Computed values

Task: estimate the r2SCAN result for GaIr2Mn4Si in #115.
Answer: unscreened intraband plasma energy 3.05 eV, smallest principal Drude plasma energy ħω_p 2.85 eV, lowest plasmon energy 17.93 eV, absorptance averaged over the solar spectrum in the opaque limit 47 %, luminous transmittance of a 10 nm thick film 21 % and width of the hyperbolic region 0.00 eV

Task: estimate the r2SCAN result for PtMnSi in #187.
Answer: unscreened intraband plasma energy 5.68 eV, smallest principal Drude plasma energy ħω_p 5.43 eV, lowest plasmon energy 11.51 eV, absorptance averaged over the solar spectrum in the opaque limit 45 %, luminous transmittance of a 10 nm thick film 25 % and width of the hyperbolic region 0.00 eV